First-principles data

## wurtzite AlN (space group P63mc), O on N's site next to a vacancy of N, charge -1, spin 1/2, about Cs symmetry, nucleus: Al with 3 N at 1.92 to 1.93 Å and 1 Al at 2.61 Å, 2.61 Å from the atom with the most spin
HSE results
remark: the isotropic part lacks core polarization
²⁷Al Fermi contact coupling A_iso: -40.5 MHz
²⁷Al anisotropic hyperfine constant b (A∥ = a + 2b): 2.10 MHz

## alpha-Al2O3, vacancy–vacancy defect pair (V_O–V_O), charge -1, spin 1/2, about Ci symmetry, nucleus: Al with 5 O at 1.88 to 1.98 Å, 2.86 Å from the atom with the most spin, mean of 2 alike
PBEsol on HSE06 geometries results
remark: the isotropic part lacks core polarization
²⁷Al Fermi contact coupling A_iso: 54.4 MHz
²⁷Al anisotropic hyperfine constant b (A∥ = a + 2b): 2.11 MHz